Calculated properties

At the r²SCAN+rVV10 level, ZrSi (001) (Cmcm)/AlN (10$\bar{1}$0) (P6$_{3}$mc) (remark: this method failed a lab check: work of separation) shows a work of separation of 2.79 J/m².
At the r²SCAN+rVV10 level, RbCl (110) (Fm$\bar{3}$m)/Sc$_{2}$Te$_{3}$ (001) (Fddd) shows a work of separation of 0.511 J/m², a shortest distance across of 2.44 Å and an interface dipole of -1.85 eV.
At the r2SCAN level, C [Fd-3m] shows a formation energy of 0.11 eV per atom. Measurements on it find a formation enthalpy of 1.9 kJ/mol (diamond, from graphite).
At the r²SCAN+rVV10 level, O6 Pb1 Sb2 [P$\bar{3}$1m] (partner: Ag(001)) shows a work of adhesion to Ag(001) by r2SCAN+rVV10 of 0.40 J/m², a wetting ratio with Ag(001) by r2SCAN+rVV10 of 0.16 and an energy of the interface with Ag(001) by r2SCAN+rVV10 of 1.44 J/m².
At the r²SCAN+rVV10 with HSE06 band edges level, I4/mmm SnF4(001) on Pbam PbZrO3(001) shows a valence offset (film less substrate) of -4.52 eV and a conduction offset (film less substrate) of -2.51 eV.
According to r²SCAN+rVV10, for its lowest face, Zr6CuSn2 [P-62m] has a surface energy of 1.85 J/m² and a work function of 4.10 eV.
At the r²SCAN+rVV10 with HSE06 band edges level, a SrRuO$_{3}$ (100) (Pnma)/Sr$_{2}$Nb$_{2}$O$_{7}$ (010) (Cmc2$_{1}$) Schottky contact (remark: this method failed a lab check: a barrier's change between two metals on one substrate) shows an electron barrier of 0.166 eV and a hole barrier of 3.89 eV.
According to r²SCAN with HSE06 band edges, the CdSe (10$\bar{1}$0)–AuGa$_{2}$ interface (remark: this method failed a lab check: a barrier's change between two contacts on one III–V crystal; this method failed a lab check: a barrier's change between two nitrides or other such compounds on Si or Ge) has an electron barrier of -0.0859 eV and a hole barrier of 1.50 eV.
According to r2SCAN, Al1 Co4 Fe5 [P4/nmm] has a density of 7.84 g/cm³, an energy above competing phases of 0 meV/atom, a cohesive energy of 4.84 eV/atom and a states at Fermi level of 0.27 per eV per atom.
At the r²SCAN+rVV10 with HSE06 band edges level, a ZnF$_{2}$ (100) (P4$_{2}$/mnm)/Ag$_{2}$SiO$_{3}$ (011) (P2$_{1}$2$_{1}$2$_{1}$) stack shows a valence offset (film less substrate) of -2.85 eV and a conduction offset (film less substrate) of 1.28 eV.
At the r²SCAN+rVV10 with HSE06 band edges level, a ZnGa$_{2}$O$_{4}$ (100) (Fd$\bar{3}$m)/CuGaO$_{2}$ (01$\bar{1}$2) (R$\bar{3}$m) stack shows a valence offset (film less substrate) of -3.47 eV and a conduction offset (film less substrate) of -1.49 eV.
At the r²SCAN+rVV10 level, ZnTe (110) (F$\bar{4}$3m)/As$_{2}$Te$_{3}$ (001) (C2/m), lattice match 2 shows a work of separation of 0.190 J/m², a shortest distance across of 3.30 Å and an interface dipole of -0.0970 eV.